When tetragonal GaNaTe2 (I4/mcm, tetragonal) is calculated with PET-OMAD-S+D3(BJ) (machine-learned potential), the elastic constant C44 is 16.27 GPa and the Poisson's ratio (Hill average) is 0.296.

When rhombohedral AlScAs2 (R3m, rhombohedral) is calculated with PET-OMat-S (machine-learned potential), the elastic constant C44 is 7.31 GPa, the Poisson's ratio (Hill average) is 0.379, the longitudinal speed of sound in a polycrystal is 4.693 km/s, the transverse speed of sound in a polycrystal is 2.073 km/s and the elastic Debye temperature is 234.8 K.

We ran LDA on rhombohedral Sn2SSe (R-3m, rhombohedral) and found that its elastic constant C44 is 55.13 GPa, its Poisson's ratio (Hill average) is 0.262, its longitudinal speed of sound in a polycrystal is 4.259 km/s, its transverse speed of sound in a polycrystal is 2.418 km/s and its elastic Debye temperature is 276.1 K.

When hcp Al (P63/mmc) is calculated with SevenNet-0 (machine-learned potential), the elastic constant C44 is 21.61 GPa, the Poisson's ratio (Hill average) is 0.370, the longitudinal speed of sound in a polycrystal is 6.255 km/s, the transverse speed of sound in a polycrystal is 2.843 km/s and the elastic Debye temperature is 375.1 K. As measured, Al (Fm-3m) has a Poisson's ratio of 0.34 (pure, soft) and a transverse speed of sound of 3.04 km/s (298 K). As measured, Al (fcc, Fm-3m) has a Debye temperature of 390 K (calorimetric). As measured, Al (phase not stated) has a longitudinal speed of sound of 6.42 km/s (298 K, orientation average).